Computed values

According to r2SCAN, an O atom (bonded to 1 In and 3 Zn; 3.48 Å from the defect) at an O vacancy with one H 2.6 Å away (charge -1; as H on metal; the missing O was bonded to 3 In and 1 Zn; the metals nearest to the vacant site are In at 1.8 Å, Zn at 2.3 Å, In at 2.3 Å, In at 2.6 Å and Zn at 2.8 Å) in a-InGaZnO (In:Ga:Zn = 2:1:3) (remark: such values missed their lab check; a learned potential made the glass; it may ionize in a larger cell; metals trap two of the electrons, and in HSE06 such forms are almost never as stable as charge +1) has a quadrupole coupling C_Q of ¹⁷O of -2.52 MHz and a field-gradient asymmetry η of 0.31. At the HSE06 on r2SCAN+rVV10 geometries level, tetragonal (P42/nmc) HfO2 with Gd on 6.25% of the cation sites and compensating vacancies on 1.56% of the O sites (clamped to the polar phase's (001) plane at +2% biaxial strain, in its own lowest orientation, one quasi-random Hf30Gd2O63 cell) (remark: not checked against measurements; the tetragonal cell is distorted, and is tetragonal only on average; 4f levels left out) shows a highest filled level relative to the polar Pca21 film's (aligned at the anions) of -0.01 eV and a lowest empty level relative to the polar Pca21 film's (aligned at the anions) of 1.11 eV. According to ωB97M-V//r2SCAN+rVV10 with a CCSD(T) cluster correction, the reaction O-Si(nPr)Cl2* + H2O + H2O → O-Si(nPr)Cl(OH)* + HCl + H2O (co-reactant's ligand exchange; following O-H* + Si(nPr)Cl3 → O-Si(nPr)Cl2* + HCl; the grafted Si is bonded to one O of the surface) on α-cristobalite SiO2(101) with 4.9 single silanols per nm² (1.63 nm² cell) (remark: r2SCAN+rVV10 missed its lab check on barriers; a higher saddle may lie on the way; a lower path may exist) has an activation barrier (largest rise from a minimum to a saddle) of 1.05 eV, a transition-state energy (relative to the separated reactants) of -0.05 eV and a reverse barrier (largest rise from a minimum to a saddle) of 0.91 eV. At the RPBE on r2SCAN geometries level, dissolved La in Os (space group P63/mmc) (remark: the same calculation in r2SCAN missed its lab check on differences between solutes; may not be converged with the cell's size; this route is in doubt) shows an equilibrium activation energy of diffusion by vacancies, from its most stable site of 4.37 eV. According to r2SCAN, an ordered alloy with tin at a site fraction x = 1/8 on the indium sublattice of InP (space group F-43m) (cell formula In7SnP8, SG F-43m, charge 0, shear plane (111), shear direction [11-2], other σij = 0) has a strain energy (at 42% shear strain) of 158.5 meV/atom, a strain energy (at 45.5% shear strain) of 178.8 meV/atom, a strain energy (at 47.2% shear strain) of 188.8 meV/atom and a strain energy (at 49% shear strain) of 198.3 meV/atom. At the HISS level, an As vacancy with added Cl near the interface of Al2O3 on cation-terminated In0.5Ga0.5As(001) (2.0 Å into the In0.5Ga0.5As from interface 1, the upper cation-terminated (001) face of In0.5Ga0.5As against Al2O3) (remark: one site in one model; shallow levels aren't counted) shows a stable charge with the Fermi level at the VBM of In0.5Ga0.5As of 2 e and a stable charge with the Fermi level at the CBM of In0.5Ga0.5As of 0.00 e. At the TASK level, In-site P near the Al2O3/InP(001) interface with indium-terminated InP (0.9 Å into the InP from interface 1, the upper cation-terminated (001) face of InP against Al2O3, site bonded to 2 O + 2 P) (remark: one site in one model; shallow levels aren't counted; includes a wider rearrangement of the stack) shows a stable charge with the Fermi level at the VBM of InP of 2 e and a stable charge with the Fermi level at the CBM of InP of 0.00 e. At the harmonic transition-state theory on RPBE//rev-vdW-DF2 level, the reaction AlCl3* → AlCl2* + Cl* on Al-terminated θ-CuAl2(001) precovered with 6.8 I per nm² (1.46 nm² cell) (remark: the saddle has no imaginary mode on a rigid slab; the surface itself rearranges; the layer rearranges into a higher form than its reference, and a lower one may exist; any barrier to entering the layer is left out; may be too fast, as any rise to the separated fragments isn't counted) shows a log10 of the reaction probability per collision from the gas (300 °C, if the layer doesn't block it) of -21.3. According to r2SCAN on r2SCAN+rVV10 geometries, a substrate-free HfO2 film 8 cation layers thick, cut parallel to the (112) plane of the tetragonal P42/nmc crystal (indexed with a = 3.6 Å, b = 3.6 Å, c = 5.2 Å, 2 × (O → 2 F) per 36 Å² surface cell on each side) (remark: not checked against measurements; the bare film is only metastable; it may have no barrier to the lower form; only metastable) has an energy change from the bare film (per O replaced by 2 F, taking up HF and giving off H2O, negative if favorable) of -2.872 eV. According to HSE06 on r2SCAN+rVV10 geometries, P21/c Hf0.5Zr0.5O2 with 6.25% of the cations replaced by Tm, charge-balanced by O vacancies at 1.56% site concentration (fully relaxed, single Hf15Zr15Tm2O63 SQS) (remark: not checked against measurements) has an energy relative to the polar Pca21 phase of -59.6 meV per formula unit. According to optB88-vdW//rev-vdW-DF2, the reaction CHOH* → HCO* + H* on Ir(100) (remark: the same calculation in rev-vdW-DF2 missed its lab check) has an activation barrier from the adsorbed reactant of 0.47 eV. At the optB88-vdW//rev-vdW-DF2 level, the reaction Cu(iPr-amd)* → Cu(CH3CH(CH3)NC(CH2)NCH(CH3)CH3)* + H* on Al/Cu-terminated η2-CuAl(001) (axes b < c < a) (iPr-amd: N,N'-diisopropylacetamidinate) (remark: the same calculation in rev-vdW-DF2 missed its lab check) shows an activation barrier from the adsorbed reactant of 1.24 eV and an energy of the transition state relative to the gas-phase reactant of -3.20 eV. According to LAK on r2SCAN geometries, Se-doped AlAs (F-43m, 3.4×10²⁰ cm⁻³, 1.56% of As sites substituted) (periodic charge-neutral doping, pristine r2SCAN lattice constants, SOC not included) (remark: not checked against measurements) has a Fermi level above the conduction band edge of 0.192 eV. According to r2SCAN on HSE06 geometries, Si_La–Sr_La in A-type La2O3 (charge +1, spin 1/2, about C1 symmetry, nucleus: Sr with 6 O at 2.40 to 2.78 Å, part of the defect, 5.51 Å from the atom with the most spin) (remark: a lower, rearranged state exists; the isotropic part lacks core polarization) has an isotropic ⁸⁷Sr hyperfine coupling a of 0.25 MHz and an axial ⁸⁷Sr hyperfine coupling b (A∥ = a + 2b) of -0.05 MHz. At the HSE06 level, C_N–V_N in β-Si3N4 (first N site 3-coordinate by Si, mean 1.73 Å, second N site 3-coordinate by Si, mean 1.74 Å, spin-only moments 0 μB (charge +2) and 1 μB (charge +1), charge +1 in a higher-lying local minimum) (remark: one charge is never the lowest (negative U); such values missed their lab check) shows an emission width at 0 K (electron capture at charge +2) of 0.61 eV. At the r2SCAN+rVV10 level, the reaction In(CH3)2* → InCH3* + CH3* (decomposition of an adsorbed fragment; the group's CH3 moves to a surface Ga atom that is three or more bonds from its site, and its In atom bonds to a surface Ga atom that is three or more bonds from its site) at two bonded surface atoms (Ga-CH3 and P-In(CH3)2) on otherwise clean GaP(110) (1.25 nm² cell) (remark: this method missed its lab check on barriers) shows an activation barrier of 0.44 eV and a reverse barrier of 0.24 eV. According to PBEsol, randomly placed Mo atoms on Hf sites in HfN (space group Fm-3m) (12.0 per 100 lattice sites, or 24% of the Hf sites) has a density of 13.0 g/cm³ and a volume change from the perfect crystal with as many sites (uncertain by 0.5 points or more) of -2.6 %. According to DD-r2SCAN, Ti on Ga's site in beta-Ga2O3 (space group C2/m) (on the Ga site with 6 O neighbours at a mean 2.00 Å, net spin 0 μB at charge +1 and 1 μB at charge 0) (remark: the host also self-traps holes; such values missed their lab check) has a vertical emission energy if radiative (hole capture at charge 0) of 2.86 eV and a vertical photoionization energy (hole release from charge +1) of 5.16 eV. At the HSE06 level, a silicon dangling bond back-bonded to three silicon atoms near the interface of HfSiO4 with Si(001) (0.5 Å into the Si from interface 2, the lower (001) face of Si against HfSiO4, total charge -1, reaction: Si-H + H in a bond of the channel → bare Si + H2) (remark: one path at one site in one model; the bonds that change differ from those named; this method missed its lab check) shows an energy of the initial state relative to the neutral dangling bond alone, H2 in the gas and an electron at the conduction edge of Si of -0.38 eV, an energy of the transition state relative to the neutral dangling bond alone, H2 in the gas and an electron at the conduction edge of Si of 0.96 eV and an energy of the final state relative to the neutral dangling bond alone, H2 in the gas and an electron at the conduction edge of Si of -0.04 eV. At the r2SCAN ΔSCF on r2SCAN+rVV10 geometries level, a C atom (bonded to O and Mo, and to O of the surface) of intact adsorbed Mo(CO)6 on clean MgO(100) (0.71 nm⁻² coverage) (remark: not checked against measurements; a bond of the surface opens; less sure, as electrons probably drifted into a level that the hole pulls down) shows a core-level C 1s binding-energy shift (relative to C bonded to O and Mo in gaseous hexacarbonylmolybdenum) of -1.97 eV and a final-state (screening) part of the C 1s shift (relative to C bonded to O and Mo in gaseous hexacarbonylmolybdenum) of -1.11 eV. At the ωB97X-V level, the transition state of the gas-phase ligand exchange WHBr4 + BH3 → WH2Br3 + BH2Br (doublet path, step 2 of 2) shows a net spin population on the first reactant's atoms of 0.99. At the r2SCAN level, a Zn atom (neighbours O at 1.90, 1.92 and 2.00 Å; H at 1.69 Å; nearest metal Zn at 2.77 Å; 1.69 Å from the defect) at interstitial H (charge -1; as H on metal; nearest metals Zn at 1.7 Å, Ga at 1.8 Å, Zn at 2.2 Å, Zn at 3.0 Å and Zn at 3.1 Å) in amorphous Ga-Zn oxide (Ga:Zn = 1:5) (remark: not checked against measurements; a learned potential made the glass; usually not the lowest form at this charge; without the cell's charged background, about 0.2 eV higher per unit of positive charge; with the core hole its sign may differ) shows an initial-state Zn 1s binding-energy shift (relative to its element's mean in the defect-free film) of 0.16 eV and an initial-state Zn 1s binding-energy shift (relative to the same atom without the defect) of 0.12 eV. According to CCSD(T)//ωB97X-D3(BJ), the gas-phase dissociative electron attachment e⁻ + PMe2(NHtBu) → PMe(NHtBu)⁻ + CH3 (remark: not checked against measurements) has a thermochemical threshold energy at 0 K of 2.41 eV. At the r2SCAN + T-matrix level, a Si_i center in zinc blende BP (space group F-43m) (in the q = +2 charge state) (remark: not checked against measurements) shows a lowest resonant phonon-scattering frequency (sharp or broad, from the scattering phase shifts) of 6.1 THz. According to harmonic transition-state theory on rev-vdW-DF2, Zn(C2H5)2* → Zn(C2H5)* + C2H5* on Ru(0001) precovered with 15.7 Zn atoms/nm² (in-plane cell area 1.02 nm²) (remark: this method missed its lab check on clean surfaces' barriers; may be too fast, as any rise to the separated fragments isn't counted) has a log10 of the forward rate constant in s⁻¹ (200 °C) of 10.5, a log10 of the forward rate constant in s⁻¹ (300 °C) of 10.7, a log10 of the forward rate constant in s⁻¹ (400 °C) of 10.9 and a log10 of the reaction probability per collision from the gas (300 °C) of -1.4. According to r2SCAN+rVV10//rev-vdW-DF2, Al(N(CH3)2)2(MeCp) adsorbed on Al-terminated D023-ZrAl3(110) (remark: the same calculation in rev-vdW-DF2 missed its lab check on binding energies) has a harmonic free energy of adsorption at 10 Pa (200 °C) of -1.47 eV, a harmonic free energy of adsorption at 10 Pa (300 °C) of -1.12 eV and a harmonic free energy of adsorption at 10 Pa (400 °C) of -0.77 eV. At the HSE06 level, a K_Ga center in tetragonal ordered Ga0.5Al0.5Sb (space group P-4m2) (ordered phase of the alloy) (remark: spin-orbit coupling matters here, and is left out; a charge may not be stable) shows a transition level above valence band (0/-1) of 0.53 eV, a transition level below conduction band (0/-1) of 0.56 eV, a transition level above valence band (-1/-2) of 0.54 eV and a transition level below conduction band (-1/-2) of 0.55 eV. According to r2SCAN, the 11 O atoms (those within 4 Å of the defect) at interstitial H (charge -1; as H on metal; nearest metals Zn at 1.8 Å, In at 2.0 Å, In at 3.3 Å, In at 3.3 Å and In at 3.4 Å) in a-InZnO (In:Zn = 5:1) (remark: not checked against measurements; a learned potential made the glass; usually not the lowest form at this charge; without the cell's charged background, about 0.2 eV higher per unit of positive charge) has a mean initial-state O 1s binding-energy shift (relative to the same atoms without the defect) of -0.18 eV. At the RPBE on rescaled rev-vdW-DF2 geometries level, inward fluorine diffusion at NiAl(100) (Al-terminated) (weakest-bound of 7 F adatoms per supercell (10.6 atoms/nm²), from its preferred subsurface site in the top 2.15 Å to its preferred site 2.15 to 4.3 Å below the surface, others still adsorbed) (remark: not checked against measurements; run without spin, though it may be magnetic; not the effective barrier, as the route passes a lower minimum that would trap the atom) shows an energy of the saddle point relative to the starting site (without zero-point energy) of 2.61 eV. At the rev-vdW-DF2 level, an ordered monolayer of the carboxylic acid C12H24O3 (R-COOH → RCOO* + ½ H2, R = 11-hydroxyundecyl) on unmodified gold (111) (5.49 molecules per square nanometre, with 2 in the computational cell) (remark: this kind of calculation missed its lab check; such tilts were far too large; without the herringbone reconstruction) shows a mean tilt of the tails from the surface normal of 29.5 degrees. At the harmonic transition-state theory on r2SCAN+rVV10//rev-vdW-DF2 level, the reaction Ir(C2H4)* → Ir* + C2H4* on Al/Ir-terminated IrAl(110) precovered with 5.9 AlCl per nm² (1.02 nm² cell) (remark: the same calculation in rev-vdW-DF2 missed its lab check on clean surfaces' barriers; the layer rearranges into a higher form than its reference, and a lower one may exist; only an estimate, as no saddle converged) shows a log10 of the forward rate constant in s⁻¹ (200 °C) of -9.4, a log10 of the forward rate constant in s⁻¹ (300 °C) of -5.6 and a log10 of the forward rate constant in s⁻¹ (400 °C) of -3.0. According to r2SCAN, an O atom (bonded to 2 Ga and 1 Zn; 3.06 Å from the defect) (the higher in shift of 2 such) at interstitial H (charge +1; as a hydroxyl; nearest metals Zn at 2.4 Å, Zn at 2.5 Å, Ga at 2.6 Å, Zn at 2.7 Å and Ga at 3.4 Å) in a-GaZnO (Ga:Zn = 1:2) (remark: not checked against measurements; a learned potential made the glass; includes a lasting rearrangement of the glass; without the cell's charged background, about 0.2 eV higher per unit of positive charge; with the core hole its sign may differ) has an initial-state O 1s binding-energy shift (relative to its element's mean in the defect-free film) of 0.10 eV and an initial-state O 1s binding-energy shift (relative to the same atom without the defect) of 0.07 eV.